Computed values

4H-SiC [#186], Au-on-Si substitution, 4H polytype, charge +1, spin 1, on the hexagonal site of Si, about Cs symmetry, nucleus: C with 3 Si at 1.86 Å and 1 Au at 2.14 Å, with the most spin / PBEsol on HSE06 geometries (remark: the ground state is unsure) / carbon-13 contact hyperfine coupling 15.7 MHz / anisotropic ¹³C HFC A_aniso (A∥ = A_iso + 2A_aniso) 13.3 MHz / integrated spin magnetization in the atom's Voronoi volume 0.317 electrons
C [Fd-3m], Ge on C's site next to a vacancy of C, charge 0, spin 1, about D3d symmetry, nucleus: C with 3 C at 1.51 to 1.53 Å and 1 Ge at 2.02 Å, with the most spin, mean of 6 alike / DD-PBE0 on HSE06 geometries / carbon-13 contact hyperfine coupling 42.9 MHz / anisotropic ¹³C HFC A_aniso (A∥ = A_iso + 2A_aniso) 13.6 MHz / integrated spin magnetization in the atom's Voronoi volume 0.233 electrons